First-principles data

Within RPBE//rev-vdW-DF2, Zn(C2H5)2 adsorbed on Ir(111) precovered with 6.8 Cl per nm² (1.03 nm² cell) (remark: the same calculation in rev-vdW-DF2 missed its lab check on clean surfaces; an adsorbed state may be short-lived; it may split as it lands) is found to have a ΔE_ads (negative for stable adsorption) of 0.42 eV and a ΔΔE_ads vs. clean surface (positive = weaker binding) of 0.46 eV.
The reaction O-H* + SiH3(NiPr2) → O-SiH3* + HNiPr2 (first ligand exchange) on OH-capped 4H-SiC(0001), one OH per top-layer Si atom (0.98 nm² simulation cell) was studied in r2SCAN+rVV10 (remark: this method missed its lab check on barriers; a higher saddle may lie on the way; a lower path may exist; on the hexagonally stacked one of this polytype's two terraces; the by-product is still bonded), where its reverse activation energy from the adsorbed products equals 0.45 eV.
Within r2SCAN-D4//ωB97X-D3(BJ), gas-phase [Cu(iPr-amd)] + NH2 ⟶ [Cu(CH3CH(CH3)NC(CH2)NCH(CH3)CH3)] + NH3 (iPr-amd: N,N'-diisopropylacetamidinate) (remark: the same calculation in ωB97M-V missed its lab check on transition metals' reaction enthalpies) is found to have a ΔH_rxn at 298 K of -52.8 kJ mol⁻¹.
the reaction 3 Ni(CH2CHCH2)2(g) + AlCl3(g) + 9/2 H2(g) → Ni3Al(s) + 6 CH3CHCH2(g) + 3 HCl(g) was studied in r2SCAN+rVV10//rev-vdW-DF2 (remark: this method missed its lab check, putting depositions too far uphill), where its electronic energy change of the reaction, ΔE equals -3.75 eV, its Gibbs free energy change at 200 °C for gaseous reactants and products each at 1 bar equals -4.26 eV, its Gibbs free energy change at 300 °C for gaseous reactants and products each at 1 bar equals -4.49 eV and its Gibbs free energy change at 400 °C for gaseous reactants and products each at 1 bar equals -4.70 eV.
Within HSE, Ce on Hf's site in HfZrO4 in P21 (an ordered alloy) (remark: less sure for a partly filled d or f shell; the host's gap may be too narrow; not checked against measurements) is found to have an ε(0/-) − Ev of 3.47 eV and an Ec − ε(0/-) of 2.26 eV.
Within HSE06 (partly with r2SCAN force constants) + T-matrix and Boltzmann transport, interstitial O in wurtzite InN in P63mc (charge +1, 1 unpaired electron, no free-carrier scattering, 1e20 defects/cm³) (remark: the same calculation in r2SCAN missed its lab check on dopants that give free carriers; the defect's scattering is probably a little low; leaves out scattering by the defect's spin or reorientation; from a small supercell, whose images affect the defect strongly; rough, as an atom is too loosely held to be harmonic) is found to have a ⟨τph-def⁻¹⟩ at 0.5 THz (IFC perturbation only) of 0.013 ns⁻¹, a ⟨τph-def⁻¹⟩ at 1 THz (IFC perturbation only) of 0.29 ns⁻¹, a ⟨τph-def⁻¹⟩ at 1.5 THz (IFC perturbation only) of 2.7 ns⁻¹, a ⟨τph-def⁻¹⟩ at 2 THz (IFC perturbation only) of 24 ns⁻¹, a ⟨τph-def⁻¹⟩ at 3 THz (IFC perturbation only) of 56 ns⁻¹ and a ⟨τph-def⁻¹⟩ at 4 THz (IFC perturbation only) of 37 ns⁻¹.
Within r²SCAN, an O atom (bonded to 1 In, 2 Ga and 1 Zn; 2.49 Å from the defect) at an O vacancy with one H 2.3 Å away (charge -1; as H on metal; the missing O was bonded to 3 In and 1 Ga; the metals nearest to the vacant site are Ga at 1.8 Å, In at 2.1 Å, In at 2.3 Å, In at 2.7 Å and Zn at 3.0 Å) in amorphous 3:1:2 indium-gallium-zinc oxide (remark: such values missed their lab check; a learned potential made the glass; the structure isn't a minimum in HSE06; it may ionize in a larger cell; metals trap two of the electrons, and in HSE06 such forms are almost never as stable as charge +1) is found to have a NQCC C_Q for ¹⁷O of -3.76 MHz and an EFG tensor asymmetry of 0.78.
Within TASK, V_Si near the nitrided SiO2/4H-SiC interface on the polar faces (0.6 Å into the 4H-SiC from interface 1, the Si face, (0001), of 4H-SiC against nitrided SiO2, at a site bonded to 3 C + 1 N) (remark: one site in one model; the defect moves or rebonds away from this site; the same calculation in HSE06 missed its lab check) is found to have an ε(+2/+1) − E_VBM, 4H-SiC of 1.08 eV, an ε(+1/0) − E_VBM, 4H-SiC of 1.44 eV and an ε(0/-2) − E_VBM, 4H-SiC of 1.22 eV.
Hf-site Ca adjacent to Hf-site Ta (Ca_Hf–Ta_Hf) in baddeleyite-type hafnium oxide (charge 0, spin 1/2, about C1 symmetry, nucleus: Ta with 7 O at 1.87 to 2.24 Å, part of the defect, 3.85 Å from the atom with the most spin) was studied in HSE (remark: this charge is never the stable one), where its local spin population from Voronoi analysis equals 0.000 electrons.
a Ga vacancy near the HfO2/GaAs(110) interface (5.0 Å into the GaAs from interface 2, lower (110) GaAs surface against HfO2, 4 As nearest neighbours) was studied in TASK (remark: one site in one model; one charge is only metastable; the defect moves or rebonds away from this site; the same calculation in HSE06 missed its lab check), where its thermodynamic charge transition level ε(+3/+2) referenced to the GaAs valence band maximum equals -0.07 eV, its thermodynamic charge transition level ε(+3/+1) referenced to the GaAs valence band maximum equals -0.35 eV and its thermodynamic charge transition level ε(+2/+1) referenced to the GaAs valence band maximum equals -0.64 eV.
Within RPBE//rev-vdW-DF2, the reaction RhH(CO)4* → Rh(CO)4* + H* on Rh(111) precovered with 6.0 NH per nm² (1.01 nm² cell) (remark: the layer rearranges into a higher form than its reference, and a lower one may exist; the top lies below the separated reactants or products) is found to have a transition-state energy referenced to the vapor-phase reactant of -0.89 eV.
Within DD-PBE0 on HSE06 geometries, Zn on Sn's site in rutile SnO2 in P42/mnm (charge 0, spin 1, about C2v symmetry, nucleus: Sn with 6 O at 2.03 to 2.08 Å, 3.59 Å from the atom with the most spin, mean of 4 alike) (remark: a lower, rearranged state exists; the isotropic part lacks core polarization) is found to have an isotropic ¹¹⁹Sn hyperfine coupling constant A_iso of 8.86 MHz and a ¹¹⁹Sn dipolar hyperfine coupling T (A∥ = a_iso + 2T) of -0.54 MHz.